Computed values

We ran HSE on Ga5P4Sb (I-4m2) and found that its calculated minimum direct band gap is 1.466 eV.
We ran r²SCAN on RbMgSb (P4/nmm) (at 0.5 GPa) (remark: without LO-TO splitting) and found that its highest phonon wavenumber at q = 0 (without LO–TO splitting) is 265 cm⁻¹.
When AsNb (I41md) is calculated with CHGNet 0.3.0 (machine-learned potential), the lowest q = 0 optical phonon frequency ν_opt (minus sign if imaginary) is 83.58 cm⁻¹.
When Ge3Nb4Ni4Si (I4mm) (-0.75% uniaxial strain along [110]) is calculated with PBEsol+DMFT, the maximum long-time d-shell magnetic moment in the paramagnetic phase is 0.131 Bohr magnetons, the highest instantaneous on-site magnetic moment of the d electrons is 1.731 Bohr magnetons and the quasiparticle mass enhancement 1/Z is 1.266.
We ran PET-MAD-S 1.6 (machine-learned potential) on Ag5AuFr2S4 (C2/m) (remark: doubtful: it relaxed to a cell whose proportions differ from the given one's by over 8%) and found that its atomic volume is 31.7 Å³/atom.
We ran HSE06+D3(BJ) on S2Se2SnTi (P-3m1) and found that its formation enthalpy is -0.94 eV atom⁻¹.
When BaO6Sr2Zn3 (C2) is calculated with r²SCAN, the atomic volume is 15.7 Å³/atom.
When Mo3NbTi2 (Amm2) is calculated with r²SCAN, the λ is 1.007 and the electron mean free path λ (300 K) is 2.645 nm.
We ran GGA-PBEsol on Z-phase CrNTa (P4/nmm) (+1% biaxial strain in the (100) plane) and found that its calculated energy gap is 0.00 eV.
When KLiNb2O6 (R3) is calculated with GGA-PBEsol, the highest Gamma-point phonon wavenumber of the calculated cell is 904.0 cm⁻¹.
When Ni3Sn (I4/mmm) is calculated with AM05, the in-plane ρλ product is 12.42 10⁻¹⁶ Ω m², the ρλ along the c-axis is 6.039 10⁻¹⁶ Ω m² and the relative energy E_rel (reference: Pm-3m structure) is 21.37 meV per atom.
We ran r²SCAN on Nb5Cr (Cmmm) (at 5 GPa) and found that its atomic volume is 16.5 Å³/atom.
When InGa4PSb4 (I-4) is calculated with PET-MAD-S 1.6 (machine-learned potential), the isotropic shear modulus μ (Hill approximation) is 29.97 GPa, the E_VRH is 75.02 GPa, the elastic constant C11 is 83.65 GPa, the elastic constant C12 is 30.28 GPa, the elastic constant C13 is 36.67 GPa and the elastic constant C33 is 78.89 GPa.
When Ag5Cu3 (P4/mmm) is calculated with HSE, the N(E) within ~0.2 eV of EF is 0.239 states/eV per atom.
When Ni4ScTi (F-43m) is calculated with r²SCAN, the theoretical density is 7.079 g/cm³, the mean nearest-neighbour distance is 2.520 angstrom, the lattice constant a is 6.749 angstrom and the ⟨dNN⟩ (Ni site, 6-fold coordination) is 2.386 angstrom.
We ran RS-DDH+SOC on LaBiAl2O6 (Imm2) (-3% uniaxial strain along [100]) and found that its calculated minimum direct band gap is 4.710 eV.
We ran HSE on GeIn2O6Si (P31m) and found that its bulk modulus B0 is 122 GPa.
When CdCo3O4 (P-4m2) is calculated with PET-OMat-S (machine-learned potential) (remark: not the ground state; without LO-TO splitting), the highest phonon wavenumber at q = 0 (without LO–TO splitting) is 497 cm⁻¹.
We ran GGA-PBEsol on CuLaSi2 (R-3m) and found that its N(E) within ~0.2 eV of EF is 0.283 states/eV per atom, its mean carrier speed at the Fermi energy is 4.981 10⁵ m/s, its isotropic shear modulus μ (Hill approximation) is 43.74 GPa, its E_VRH is 114.7 GPa, its elastic constant C11 is 162.5 GPa and its elastic constant C12 is 78.61 GPa.
We ran r²SCAN on GeV2C2Sn (P3m1) and found that its atomic volume is 16.0 Å³/atom.
When InSSeY (R3m) is calculated with HSE, the calculated minimum direct band gap is 2.435 eV.
We ran GGA-PBEsol on Mg3ZnSe4 (R-3m) (at 7.5 GPa) and found that its atomic volume is 18.1 Å³/atom.
We ran GGA-PBEsol on ordered InP0.25As0.75 (C2/m) and found that its N(E) within ~0.4 eV of EF is 0.488 states/eV per atom, its isotropic shear modulus μ (Hill approximation) is 31.07 GPa, its E_VRH is 81.78 GPa, its Poisson's ratio from the Hill-averaged bulk and shear moduli is 0.316, its longitudinal sound speed in the polycrystalline material is 4.138 km/s and its polycrystalline shear wave velocity is 2.146 km/s.
When Mg3Nb2 (R-3m) is calculated with GGA-PBEsol (remark: without LO-TO splitting), the highest phonon wavenumber at q = 0 (without LO–TO splitting) is 262 cm⁻¹.
We ran r2SCANh on O4VY (P4/nbm) and found that its calculated energy gap is 3.45 eV. As measured, O4VY (I41/amd) has a band gap of 3.5 eV (host of activated phosphor).
We ran HSE on CN3Nb2V2 (P4mm) (on the lattice of Ti2Nb2CN3) and found that its N(E) within ~0.2 eV of EF is 0.554 states/eV per atom.
When O2Pb (C2/m) is calculated with SCAN (remark: doubtful: it includes the strain energy of another functional's geometry), the formation enthalpy is -0.95 eV atom⁻¹. When O2Pb (plattnerite, P42/mnm) is measured, the formation enthalpy is -0.9584 eV/atom (298.15 K).
When SrSbBiO6 (P312) (-3% uniaxial strain along [11-20]) is calculated with GGA-PBEsol, the lowest q = 0 optical phonon frequency ν_opt (minus sign if imaginary) is 104.0 cm⁻¹, the orientationally averaged electronic relative permittivity εr,∞ is 3.990 and the direction-averaged n(0) is 1.998.
We ran r2SCAN+rVV10+SOC on Be2CdSe4Zn (I-4) and found that its atomic volume is 20.7 Å³/atom.
When CdHf3N4 (Pm-3m) is calculated with rSCAN, the N(E) within ~0.2 eV of EF is 0.155 states/eV per atom.
When Al4As2InP3 (I-4m2) (on the lattice of InGa4P3As2) is calculated with HSE, the calculated energy gap is 1.88 eV.
We ran GGA-PBEsol on ordered Mo0.75W0.25N2 (P-6m2) and found that its bulk modulus B0 is 360 GPa.